{"formula": "Al9Ga6RuSc16", "sg": "Fm-3m, no. 225", "xc": "r2SCAN", "calculated band gap [eV]": 0.00}
{"formula": "O3SrZr", "sg": "P6_3/mmc, no. 194", "xc": "r2SCAN", "formation energy [eV per atom]": -3.31, "measured": "O3SrZr (Pnma): formation enthalpy -1767.3 kJ/mol (298 K)"}
{"formula": "Au2SnO4", "sg": "C2/c", "xc": "r2SCAN+rVV10", "density [g/cm³]": 10.11, "energy above competing phases [meV/atom]": 99, "cohesive energy [eV/atom]": 4.03, "states at Fermi level [per eV per atom]": 0.30}
{"formula": "NiO3Pd2", "sg": "C2/c, no. 15", "xc": "r2SCAN+U", "density [g/cm³]": 7.48, "energy above competing phases [meV/atom]": 139}
{"formula": "BaFe4O7", "sg": "Pmmn", "xc": "r2SCAN", "magnetic moment [μB per atom]": 0.00}
{"formula": "CuAlTe2", "sg": "I-42d", "xc": "r2SCAN", "density [g/cm³]": 5.24, "energy above competing phases [meV/atom]": -35, "cohesive energy [eV/atom]": 3.43, "measured": "density 5.5 g/cm³ (chalcopyrite)"}
{"formula": "Fe3InO6", "sg": "Ia-3", "xc": "r2SCAN+U", "largest atomic moment [μB]": 3.96, "magnetisation [T]": 0.00, "lead of parallel spins over the best other order [meV per magnetic atom]": -107}
{"formula": "Ga(CO3)F", "sg": "P2/c", "xc": "r2SCAN+rVV10", "volume [Å³ per atom]": 9.7}
{"formula": "InS", "sg": "P4_12_12, no. 92", "xc": "r2SCAN+rVV10", "calculated band gap [eV]": 0.74, "measured": "InS (β, orthorhombic, Pnnm): band gap 2.07 eV (indirect)"}
{"formula": "PdCrSe3", "sg": "Pm", "xc": "r2SCAN+rVV10", "largest atomic moment [μB]": 2.92, "magnetisation [T]": 0.00, "size of the spin polarisation at Fermi level [%]": 15, "lead of parallel spins over the best other order [meV per magnetic atom]": -12}
{"formula": "Al4CN2O", "sg": "Pmn2_1, no. 31", "xc": "HSE06", "calculated band gap [eV]": 4.58}
{"formula": "Rb2ScSbSe4", "sg": "R-3m", "xc": "G0W0@r2SCAN (with r2SCAN's spin-orbit coupling added)", "calculated least direct gap by G0W0 with spin-orbit coupling [eV]": 2.19, "calculated excess of the least direct gap over the band gap by G0W0 with spin-orbit coupling [eV]": 0.52}
{"formula": "B3Cr5", "sg": "I4/mcm, no. 140", "xc": "r2SCAN+DMFT at 600 K with a fixed double counting", "magnetic ions' share of the states at the poorer edge of the gap by DMFT, taken as 0 if there is no gap or a wide band sets it [%]": 0.00}
{"formula": "CoLa2O6Sr", "sg": "Cmmm, no. 65", "xc": "r2SCAN+U", "largest atomic moment [μB]": 2.15, "magnetisation [T]": 0.00, "lead of parallel spins over the best other order [meV per magnetic atom]": -8}
{"formula": "Al2F10NO2Rb3", "sg": "Pmm2, no. 25", "xc": "r2SCAN", "magnetic moment [μB per atom]": 0.00}
{"formula": "Nb2OS2", "sg": "I4/mmm, no. 139", "xc": "r2SCAN+rVV10", "volume [Å³ per atom]": 18.0}
{"formula": "BaLa5Ga3", "sg": "P21/m", "xc": "r2SCAN", "formation energy [eV per atom]": -0.47}
{"formula": "O4RuTl", "sg": "P2_1/c, no. 14", "xc": "r2SCAN+U", "largest atomic moment [μB]": 1.48, "magnetisation [T]": 0.00, "lead of parallel spins over the best other order [meV per magnetic atom]": -102}
{"formula": "N2W", "sg": "P-6m2, no. 187", "case": "spin polarization neglected", "xc": "r2SCAN", "formation energy [eV per atom]": -0.36}
{"formula": "A15 SiW3", "sg": "Pm-3n, no. 223", "xc": "r2SCAN", "magnetic moment [μB per atom]": 0.00}
{"formula": "C2Sr-II", "sg": "C2/c, no. 15", "xc": "r2SCAN+rVV10", "density [g/cm³]": 3.26, "energy above competing phases [meV/atom]": 29, "cohesive energy [eV/atom]": 5.93, "measured": "C2Sr (tetragonal, I4/mmm): density 3.2 g/cm³"}
{"formula": "TaF", "sg": "Pm-3m", "xc": "r2SCAN", "calculated band gap [eV]": 0.00}
{"formula": "O3PdZr", "sg": "P-1, no. 2", "xc": "r2SCAN", "formation energy [eV per atom]": -2.42}
{"formula": "CrGaMoTe4", "sg": "R3m, no. 160", "xc": "PET-OMat, harmonic, on a structure that the potential relaxed and DFT didn't", "lowest optical phonon at Γ (negative if imaginary) by a learned potential [cm⁻¹]": -48, "highest phonon at Γ without the LO shift by a learned potential [cm⁻¹]": 261, "lowest phonon among the waves that double the cell (negative if imaginary) by a learned potential [cm⁻¹]": -49, "most imaginary phonon (negative, or 0 if there is none) by a learned potential [cm⁻¹]": -49, "top of the phonon spectrum by a learned potential [cm⁻¹]": 262}